DFT (r2SCAN) run on La₂Mo₃O₁₂(110) (space group No. 15), top layer O, then a half layer of O, MoO, a half layer of O and O finished: surface energy γ = 0.46 J/m^2
DFT (r2SCAN) run on Ba₂PtZn₂(100) (space group No. 12), top layer Ba, then Zn, Pt and Zn finished: surface energy γ = 0.63 J/m^2
DFT (r2SCAN) run on MnCo₂Al₃(103) (space group No. 123), top layer MnCo₂Al₃, then MnCo₂Al₃ finished: surface energy γ = 2.08 J/m^2
r2SCAN+U run on Sr3NiScO6 (space group C2/c), (010) surface, ending in 2 Sr over 2 O finished: surface energy γ = 1.02 J/m^2
DFT (r2SCAN) run on Ti₄NiPd(101) (space group No. 123), top layer 2 Ti, then NiPd finished: surface energy γ = 2.29 J/m^2
DFT (r2SCAN) run on Ag5Pb2O6 (space group P-31m), (0001) surface, ending in half a plane of Pb over 3 O finished: surface energy γ = 1.02 J/m^2
DFT (r2SCAN) run on HoWB₄(100) (space group No. 55), top layer B (out of HoWB), then B, HoW (out of HoWB) and B finished: surface energy γ = 2.90 J/m^2
DFT (r2SCAN) run on Zr₄ON(110) (space group No. 109), top layer a half layer of ON, then 2 Zr finished: surface energy γ = 2.08 J/m^2
DFT (r2SCAN) run on BiScO3 (space group R3c), (11-20) surface, ending in O over O and O finished: surface energy γ = 1.20 J/m^2
DFT (r2SCAN) run on MgTi5O10 (space group P21/m), (001) surface, ending in 2 O over O finished: surface energy γ = 0.93 J/m^2
DFT (r2SCAN) run on Ba₃Ru₂IrO₉(011̄2) (space group No. 166), top layer a half layer of O, then BaO finished: surface energy γ = 1.04 J/m^2
DFT (r2SCAN) run on HfZrO4 (space group P-1), (1-11) surface, ending in O over O and O finished: surface energy γ = 1.21 J/m^2